Simulation summary

When the orthorhombic SrCa2Ir(001) surface (space group #63) (13.8 Å thick layer) is calculated with mBEEF, the workfunction is 2.84 eV.
We ran HSE06 hybrid DFT on the (10-10) surface of VMoSi (space group P-62m) (11.5 Å film) and found that its workfunction is 4.56 eV.
We ran DFT (PBEsol) on the tetragonal Mg4GaSn5(101) surface (space group #123) (9.9 Å thick layer) and found that its workfunction is 3.79 eV.
When the orthorhombic EuNiSi2(001) surface (space group #63) (8.0 Å thick layer) is calculated with optB86b-vdW+U (remark: not the ground state), the workfunction is 4.13 eV.
We ran BEEF-vdW on a (10-10)-oriented film of YRhZn (slab thickness of about 12 Å, indexed in the ordered cell, Rh atoms nearest the surface replaced with Co) and found that its workfunction is 3.25 eV.
We ran DFT (PBEsol) on the (11-20) surface of W2RuIr4Cu (space group P3m1) (4.1 Å film) and found that its workfunction is 4.83 eV.
We ran DFT (PBEsol) on a (100)-oriented film of ScGeO (slab thickness of about 7 Å, indexed in the ordered cell, Sc atoms nearest the surface replaced with La) and found that its workfunction is 2.49 eV.
When the hexagonal CaMgAl(10-10) surface (space group #189) (13.5 Å thick layer) is calculated with DFT (PBEsol), the workfunction is 3.13 eV.
When the rhombohedral Ba2PtCuZn6(10-10) surface (space group #166) (7.6 Å thick layer) is calculated with DFT (PBEsol), the workfunction is 3.08 eV.
We ran HSE06 hybrid DFT on a (110)-oriented film of MgAuSb (slab thickness of about 11 Å, indexed in the ordered cell, Mg atoms nearest the surface replaced with Cd) (remark: doubtful) and found that its workfunction is 4.45 eV.
We ran HSE06 hybrid DFT on the tetragonal MnCo4Ni4(100) surface (space group #139) (7.4 Å thick layer) and found that its workfunction is 3.99 eV.
We ran r2SCAN meta-GGA on the CsCl-type CaPd(110) surface (14.7 Å thick layer) and found that its workfunction is 3.09 eV.
When a (110) film of WIr2Al (about 10 Å thick) is calculated with optPBE-vdW, the workfunction is 4.94 eV.
We ran HSE06 hybrid DFT on the orthorhombic Nb2Co3Cu(010) surface (space group #40) (12.3 Å thick layer) and found that its workfunction is 4.21 eV.
We ran DFT (PBEsol) on the monoclinic Pd2Au3Sn2(010) surface (space group #12) (7.0 Å thick layer) and found that its workfunction is 4.57 eV.
We ran r2SCAN meta-GGA on the rhombohedral NiCu4Al2(11-20) surface (space group #160) (6.6 Å thick layer) and found that its workfunction is 4.41 eV.
When the hexagonal Y2IrGa3(10-10) surface (space group #194) (14.1 Å thick layer) is calculated with r2SCAN meta-GGA, the workfunction is 3.10 eV.
When the tetragonal BaPdGeSi2(100) surface (space group #107) (4.4 Å thick layer) is calculated with optPBE-vdW, the workfunction is 3.69 eV.
When the (100) surface of YbCu2Si2 (space group I4/mmm) (7.8 Å film) is calculated with DFT-LDA, the workfunction is 4.39 eV.
We ran DFT (PBEsol) on the trigonal Pt2PdNi3(11-20) surface (space group #156) (8.0 Å thick layer) and found that its workfunction is 4.99 eV.
We ran DFT (PBEsol) on the L12 ZrAl3(111) surface (11.8 Å thick layer) and found that its workfunction is 4.48 eV. Experiment gives ZrAl3 (phase not stated) a work function of 3.31 eV (1400 K, approximate).
When the monoclinic K2RuBr6(001) surface (space group #12) (11.8 Å thick layer) is calculated with vdW-DF, the workfunction is 5.54 eV.
We ran GAM on the tetragonal Y3Ge2(100) surface (space group #127) (3.8 Å thick layer) and found that its workfunction is 3.01 eV.
When the tetragonal YAg8(100) surface (space group #139) (8.8 Å thick layer) is calculated with DFT (PBEsol), the workfunction is 4.44 eV.
When the tetragonal LaPtInGa2(100) surface (space group #129) (6.6 Å thick layer) is calculated with r2SCAN meta-GGA, the workfunction is 4.03 eV.
We ran DFT (PBEsol) on the hexagonal ThIrAl(10-10) surface (space group #189) (18.5 Å thick layer) and found that its workfunction is 3.03 eV.
When the monoclinic La4Bi2AsN2(010) surface (space group #12) (6.2 Å thick layer) is calculated with DFT (PBEsol), the workfunction is 2.79 eV.
When the (101) surface of TaW4Mo5 (space group P4/mmm) (12.4 Å film) is calculated with r2SCAN meta-GGA, the workfunction is 3.89 eV.
We ran DFT (PBEsol) on the hexagonal LaHfAu2Ga2(11-20) surface (space group #187) (4.4 Å thick layer) and found that its workfunction is 4.18 eV.
We ran DFT (PBEsol) on a (001)-oriented film of CoPt (roughly 7 angstroms thick) and found that its workfunction is 5.57 eV.
We ran DFT (PBEsol) on the (11-20) surface of PtPdNi2 (space group R3m) (8.0 Å film) and found that its workfunction is 4.94 eV.
When the hexagonal Sc3RhIn3Sn2(10-10) surface (space group #189) (12.7 Å thick layer) is calculated with r2SCAN meta-GGA, the workfunction is 3.82 eV.